First-principles data

Calculations on Na in an interstitial position (Na(i)) in B1 MgO (with the pure elements as reservoirs) with r2SCAN with HSE06 band edges (remark: a lower state may be missing; not checked against measurements) yield a formation energy (EF = Eg/2) of 6.35 eV and a thermodynamically stable charge state at EF = E_VBM + Eg/2 of 1 e.
With rev-vdW-DF2 with HSE06 band edges, we obtain for Mg in an interstitial position (Mg(i)) in rhombohedral Sb2Te3 (R-3m) (with the pure elements as reservoirs) (remark: an unsure finite-size correction; a lower state may be missing; not checked against measurements) a formation energy (EF = Eg/2) of -0.46 eV and a thermodynamically stable charge state at EF = E_VBM + Eg/2 of 2 e.
With r2SCAN with HSE06 band edges, we obtain for Mo in an interstitial position (Mo(i)) in anatase (TiO2) (with the pure elements as reservoirs) (remark: a lower state may be missing; an unsure finite-size correction; not checked against measurements) a formation energy (EF = Eg/2) of -3.94 eV and a thermodynamically stable charge state at EF = E_VBM + Eg/2 of 6 e.
Calculations on interstitial O in α-GeTe (R3m) (with the pure elements as reservoirs) with DFT-HSE06 (remark: a lower state may be missing; not checked against measurements) yield a formation energy (EF = Eg/2) of -0.97 eV, a thermodynamically stable charge state at EF = E_VBM + Eg/2 of -2 e, a formation energy at the VBM for charge state 0 of -0.43 eV and a formation energy at the VBM for charge state -2 of -0.26 eV.
With r2SCAN with HSE06 band edges, we obtain for interstitial Ag in B-Ta2O5 (C2/c) (with the pure elements as reservoirs) (remark: a lower state may be missing; not checked against measurements) a formation energy (EF = Eg/2) of 1.60 eV and a thermodynamically stable charge state at EF = E_VBM + Eg/2 of 1 e.
With r2SCAN+rVV10 with HSE06 band edges, we obtain for Mg in an interstitial position (Mg(i)) in α-As2Te3 (with the pure elements as reservoirs) (remark: a lower state may be missing; not checked against measurements) a formation energy (EF = Eg/2) of -0.98 eV and a thermodynamically stable charge state at EF = E_VBM + Eg/2 of 2 e.
With rev-vdW-DF2 with HSE06 band edges, we obtain for In on the Zn site (In(Zn)) in cubic ZnSe (with the pure elements as reservoirs) (remark: not checked against measurements) a formation energy (EF = Eg/2) of 0.59 eV and a thermodynamically stable charge state at EF = E_VBM + Eg/2 of 1 e.
With DFT-HSE06, we obtain for Fe on the Ge site (Fe(Ge)) in alpha-quartz GeO2 (P3121) (with the pure elements as reservoirs) (remark: a hybrid suits this metal reservoir poorly; not checked against measurements) a formation energy (EF = Eg/2) of 2.00 eV, a thermodynamically stable charge state at EF = E_VBM + Eg/2 of -1 e, a formation energy at the VBM for charge state +1 of 1.39 eV, a formation energy at the VBM for charge state 0 of 2.47 eV and a formation energy at the VBM for charge state -1 of 4.92 eV.
With DFT-HSE06, we obtain for Si on the Cd site (Si(Cd)) in greenockite (CdS) (with the pure elements as reservoirs) (remark: not checked against measurements) a formation energy (EF = Eg/2) of 0.38 eV, a thermodynamically stable charge state at EF = E_VBM + Eg/2 of 2 e and a formation energy at the VBM for charge state +2 of -1.84 eV.
Calculations on B on P's site in zinc-blende InP (F-43m) (with the pure elements as reservoirs) with r2SCAN+rVV10 with HSE06 band edges (remark: not checked against measurements) yield a formation energy (EF = Eg/2) of 3.38 eV and a thermodynamically stable charge state at EF = E_VBM + Eg/2 of -2 e.
Calculations on Au in an interstitial position (Au(i)) in hexagonal GaN (with the pure elements as reservoirs) with DFT-HSE06 (remark: a lower state may be missing; not checked against measurements) yield a formation energy (EF = Eg/2) of 7.09 eV, a thermodynamically stable charge state at EF = E_VBM + Eg/2 of 1 e, a formation energy at the VBM for charge state +1 of 5.48 eV and a formation energy at the VBM for charge state 0 of 8.66 eV.
Calculations on La on the Ga site (La(Ga)) in zinc-blende GaSb (with the pure elements as reservoirs) with DFT-HSE06 (remark: an unsure finite-size correction; a hybrid suits this metal reservoir poorly; not checked against measurements) yield a formation energy (EF = Eg/2) of 0.03 eV, a thermodynamically stable charge state at EF = E_VBM + Eg/2 of 0.00 e and a formation energy at the VBM for charge state 0 of 0.03 eV.
Calculations on Si on the As site (Si(As)) in zinc-blende GaAs (F-43m) (with the pure elements as reservoirs) with DFT-HSE06 (remark: not checked against measurements) yield a formation energy (EF = Eg/2) of 1.27 eV, a thermodynamically stable charge state at EF = E_VBM + Eg/2 of -1 e, a formation energy at the VBM for charge state 0 of 1.77 eV and a formation energy at the VBM for charge state -1 of 1.95 eV.
With DFT-HSE06, we obtain for Cr on Al's site in CuAu-ordered GaAlAs2 (P-4m2) (an ordered alloy, with the pure elements as reservoirs) (remark: a hybrid suits this metal reservoir poorly; not checked against measurements) a formation energy (EF = Eg/2) of 1.77 eV, a thermodynamically stable charge state at EF = E_VBM + Eg/2 of -1 e, a formation energy at the VBM for charge state +1 of 1.64 eV, a formation energy at the VBM for charge state 0 of 1.87 eV, a formation energy at the VBM for charge state -1 of 2.70 eV and a formation energy at the VBM for charge state -2 of 4.51 eV.
Calculations on Si on the Zr site (Si(Zr)) in ZrHfO4 (P-1) (an ordered alloy, in the growth that favours it most, with chemical potentials relative to the elements of -7.11 eV for Si and -9.04 eV for Zr) with r2SCAN with HSE06 band edges (remark: not checked against measurements) yield a formation energy (EF = Eg/2) of 2.79 eV.
With rev-vdW-DF2 with HSE06 band edges, we obtain for Y on W's site in 2H-WS2 (P63/mmc) (with the pure elements as reservoirs) (remark: not checked against measurements) a formation energy (EF = Eg/2) of 0.02 eV and a thermodynamically stable charge state at EF = E_VBM + Eg/2 of -1 e.